crystal; case; functional; average AIM (Bader) charge of Y [e]; average AIM (Bader) charge of Zr [e]; average AIM (Bader) charge of V [e]; average AIM (Bader) charge of O [e]
monoclinic ZrO2, space group P21/c, with Y on 6.25% and V on 6.25% of cation sites; stress-free, one quasi-random Zr28Y2V2O64 cell; r2SCAN+rVV10; 2.24; 2.68; 2.36; -1.32